r2SCAN+rVV10 run on wurtzite Al0.83Sc0.17N with Y on 2.08% of the cation sites, stress-free, one quasi-random Al39Sc8YN48 cell finished: ρ = 3.393 g/cm^3, effective polar phonon frequency for E ⊥ c = 634 cm^-1, c-axis effective polar phonon wavenumber = 548 cm^-1
r2SCAN+rVV10 run on Pca2₁ HfO2 with 18.8% Yb on cation sites, compensated by vacancies on 4.69% of O sites, relaxed lattice parameters and positions (zero stress), one Hf26Yb6O61 SQS, no configurational averaging (remark: the polar phase is strongly distorted; a more distorted form of the stress-free polar phase is lower) finished: ρ = 10.235 g/cm^3, effective polar-mode frequency = 269 cm^-1
r2SCAN+rVV10 run on Pca2₁ Hf0.5Zr0.5O2 with 3.12% Mg on cation sites, compensated by vacancies on 1.56% of O sites, (001) film, in-plane biaxial strain +3%, a single quasi-random Zr16Hf15MgO63 configuration finished: ρ = 7.666 g/cm^3, effective polar-mode frequency = 272 cm^-1
r2SCAN+rVV10 run on wurtzite Ga0.75Sc0.25N alloyed with Al at 16.7% of the cation sites, relaxed lattice parameters and positions (zero stress), one Ga28Sc12Al8N48 SQS, no configurational averaging finished: ρ = 4.943 g/cm^3, effective polar phonon frequency for E ⊥ c = 561 cm^-1, c-axis effective polar phonon wavenumber = 488 cm^-1
r2SCAN+rVV10 run on polar o-Hf0.5Zr0.5O2 co-doped on the cation sublattice with Y (6.25%) and Ta (6.25%), (001) film, in-plane biaxial strain +2%, a single quasi-random Hf14Zr14Y2Ta2O64 configuration finished: ρ = 8.001 g/cm^3, effective polar-mode frequency = 279 cm^-1
rev-vdW-DF2 run on solid W(C20H30Si)H2 (C20H30Si has SMILES Cc1c(C)c(C)[c-]([Si](C)(C)[c-]2c(C)c(C)c(C)c2C)c1C), crystal of discrete molecules packed in P-1, 4 f.u. in the primitive cell finished: mass density = 1.732 g/cm^3
r2SCAN+rVV10 run on P21/c-phase ZrO2 with 12.5% of cation sites Al, 6.25% of cation sites Ge and 3.12% of O sites vacant to compensate charge, relaxed lattice parameters and positions (zero stress), one Zr26Al4Ge2O62 SQS, no configurational averaging finished: ρ = 5.500 g/cm^3, effective polar-mode frequency = 336 cm^-1
r2SCAN+rVV10 run on La,F-codoped t-ZrO2 (P42/nmc) with 6.25% La on the cation sublattice and 3.12% F on the anion sublattice, relaxed lattice parameters and positions (zero stress), one Zr30La2O62F2 SQS, no configurational averaging finished: ρ = 6.097 g/cm^3, effective polar-mode frequency = 205 cm^-1
rev-vdW-DF2 run on solid Ga2(C8H18As)2(Et)4 (C8H18As has SMILES CC(C)(C)[As-]C(C)(C)C), hypothetical molecular crystal built by substitution into the In analogue's structure, P2/c, 2 f.u. per primitive cell finished: mass density = 1.446 g/cm^3, unique-axis length = 11.521 angstrom, lowest optical phonon frequency at Γ = 17 cm^-1
DFT (PBEsol) run on cobalt disilicide (Fm-3m, #225), randomly distributed Co vacancies, 2.9 defects per 100 lattice sites, i.e. 9% of the Co sublattice finished: mass density = 4.93 g/cm^3, relative volume difference from the pristine crystal with the same number of sites (uncertain by 0.5 percentage points or more) = -1.3 %
r2SCAN+rVV10 run on indium-doped wurtzite AlN (25% of cation sites) with dopants only in alternate basal planes, relaxed lattice, Al36In12N48 simulation cell finished: ρ = 4.526 g/cm^3, effective polar phonon frequency for E ⊥ c = 598 cm^-1, c-axis effective polar phonon wavenumber = 587 cm^-1
r2SCAN+rVV10 run on P21/c monoclinic phase of ZrO2 with La dopants at 6.25% of cation sites and charge-neutralizing O vacancies at 1.56% of sites, in-plane cell vectors of the polar phase's (001) plane scaled by -2% biaxial strain, own orientation of lowest energy, one special quasi-random Zr30La2O63 cell finished: ρ = 6.055 g/cm^3, effective polar-mode frequency = 351 cm^-1
r2SCAN meta-GGA run on am-Ta39Al14N47, ISPIN = 1 (remark: not checked against measurements; a learned potential made the glass) finished: ρ = 11.05 g/cm^3, density of states at the Fermi level = 0.23 states/(eV atom)
r2SCAN+rVV10 run on tetragonal (P42/nmc) Hf0.5Zr0.5O2:Gd with Gd at a cation-site fraction of 6.25% and compensating V_O at an O-site fraction of 1.56%, in-plane cell vectors of the polar phase's (111) plane scaled by +3% biaxial strain, own orientation of lowest energy, one special quasi-random Hf15Zr15Gd2O63 cell (remark: the tetragonal cell is distorted, and is tetragonal only on average) finished: ρ = 8.051 g/cm^3, effective polar-mode frequency = 246 cm^-1
r2SCAN+rVV10 run on wurtzite Al0.67Sc0.33N with Mg on 2.08% of the cation sites and O on 2.08% of the anion sites, stress-free, one quasi-random Al31Sc16MgN47O cell finished: ρ = 3.382 g/cm^3, effective polar phonon frequency for E ⊥ c = 612 cm^-1, c-axis effective polar phonon wavenumber = 486 cm^-1
r2SCAN+rVV10 run on polar orthorhombic (Pca21) HfO2 with La on 3.12% of the cation sites, Sc on 3.12% of the cation sites and compensating vacancies on 1.56% of the O sites, stress-free, one quasi-random Hf30LaScO63 cell finished: ρ = 10.186 g/cm^3, effective polar-mode frequency = 304 cm^-1
r2SCAN+rVV10 run on Y:HfO2, monoclinic P21/c, with Y on 6.25% of cation sites, compensating V_O on 1.56% and uncompensated V_O on 3.12% of O sites, relaxed lattice parameters and positions (zero stress), one Hf30Y2O61 SQS, no configurational averaging finished: ρ = 9.793 g/cm^3, effective polar-mode frequency = 346 cm^-1
DFT (PBEsol) run on dinickel silicide (Pnma, #62), anti-site disordering, S_LRO = 0.91, versus 1 for the ordered crystal and 0 for random site occupancy finished: mass density = 7.57 g/cm^3, relative volume difference from the pristine crystal with the same number of sites (uncertain by 0.5 percentage points or more) = 0.5 %
r2SCAN+rVV10 run on P21/c-phase Hf0.5Zr0.5O2 with 12.5% of cation sites Gd, 6.25% of cation sites Ge and 3.12% of O sites vacant to compensate charge, relaxed lattice parameters and positions (zero stress), one Hf13Zr13Gd4Ge2O62 SQS, no configurational averaging finished: ρ = 7.747 g/cm^3
r2SCAN+rVV10 run on wurtzite GaN alloyed with B at 16.7% of the cation sites, (0001) film, in-plane biaxial strain +3%, a single quasi-random Ga40B8N48 configuration finished: ρ = 5.727 g/cm^3, effective polar phonon frequency for E ⊥ c = 528 cm^-1, c-axis effective polar phonon wavenumber = 547 cm^-1
r2SCAN+rVV10 run on monoclinic P21/c ZrO2 co-doped with Sc (9.38%) and V (9.38%) on the cation sublattice, relaxed lattice parameters and positions (zero stress), one Zr26Sc3V3O64 SQS, no configurational averaging finished: ρ = 5.510 g/cm^3, effective polar-mode frequency = 330 cm^-1
r2SCAN+rVV10 run on O-doped wurtzite Al0.75Sc0.25N with O on 6.25% of anion sites and charge-compensating vacancies on 2.08% of cation sites, (0001) film, in-plane biaxial strain -1%, a single quasi-random Al35Sc12N45O3 configuration finished: ρ = 3.365 g/cm^3, effective polar phonon frequency for E ⊥ c = 634 cm^-1, c-axis effective polar phonon wavenumber = 531 cm^-1
r2SCAN+rVV10 run on wurtzite GaN with 16.7% Zn and 16.7% Zr on the cation sublattice, (0001) film, in-plane biaxial strain 0%, a single quasi-random Ga32Zn8Zr8N48 configuration finished: ρ = 5.969 g/cm^3, effective polar phonon frequency for E ⊥ c = 516 cm^-1, c-axis effective polar phonon wavenumber = 423 cm^-1
r2SCAN+rVV10 run on monoclinic P21/c HfO2 co-doped with Lu (6.25%) and Ta (6.25%) on the cation sublattice, relaxed lattice parameters and positions (zero stress), one Hf28Lu2Ta2O64 SQS, no configurational averaging finished: ρ = 10.189 g/cm^3, effective polar-mode frequency = 342 cm^-1
r2SCAN+rVV10 run on monoclinic ZrO2, space group P21/c, with Ce substituted on 6.25% of the cation sublattice, in-plane cell vectors of the polar phase's (001) plane scaled by 0% biaxial strain, own orientation of lowest energy, one special quasi-random Zr30Ce2O64 cell finished: ρ = 5.949 g/cm^3, effective polar-mode frequency = 341 cm^-1
DFT (PBEsol) run on titanium (P6_3/mmc, #194), randomly located boron interstitial defects (B_i), 12.0 defects per 100 lattice sites (remark: the lattice partly rebuilt itself on relaxing; a cell changed shape, which a film might not allow) finished: mass density = 4.67 g/cm^3, relative volume difference from the pristine crystal with the same number of sites (uncertain by 0.5 percentage points or more) = 4.4 %
r2SCAN+rVV10 run on wurtzite GaN with Zn on 8.33% of the cation sites and Ti on 8.33% of the cation sites, (0001) film at 0% biaxial strain, one quasi-random Ga40Zn4Ti4N48 cell finished: ρ = 5.919 g/cm^3, effective polar phonon frequency for E ⊥ c = 542 cm^-1, c-axis effective polar phonon wavenumber = 504 cm^-1
rev-vdW-DF2 run on solid C3H9Cl3N2Si (SMILES CN(C)N(C)[Si](Cl)(Cl)Cl), molecular crystal, space group P21/c, 4 formula units per primitive cell finished: mass density = 1.574 g/cm^3, unique-axis length = 11.453 angstrom, lowest optical phonon frequency at Γ = 19 cm^-1
DFT (PBEsol) run on IrSi (Pnma), randomly placed Si atoms on Ir sites, 6.0 per 100 lattice sites, or 12% of the Ir sites (remark: a cell changed shape, which a film might not allow) finished: mass density = 11.6 g/cm^3, relative volume difference from the pristine crystal with the same number of sites (uncertain by 0.5 percentage points or more) = 2.1 %
r2SCAN+rVV10 run on (La,Si):Hf0.5Zr0.5O2, tetragonal P42/nmc, 12.5% La plus 6.25% Si cation-site substitution with compensating vacancies on 3.12% of O sites, relaxed lattice parameters and positions (zero stress), one Hf13Zr13La4Si2O62 SQS, no configurational averaging (remark: the tetragonal cell is distorted, and is tetragonal only on average) finished: ρ = 7.670 g/cm^3, effective polar-mode frequency = 268 cm^-1
rev-vdW-DF2 run on solid Ga(C14H26N3)(Me)2 (C14H26N3 has SMILES CC(C)(C)NCc1ccc(CNC(C)(C)C)[n-]1), hypothetical molecular crystal built by substitution into the Al analogue's structure, P-1, 2 f.u. per primitive cell finished: mass density = 1.243 g/cm^3
DFT (PBEsol) run on ruthenium aluminide (Pm-3m, #221), anti-site disordering, S_LRO = 0.75, versus 1 for the ordered crystal and 0 for random site occupancy finished: mass density = 7.91 g/cm^3, relative volume difference from the pristine crystal with the same number of sites (uncertain by 0.5 percentage points or more) = 1.9 %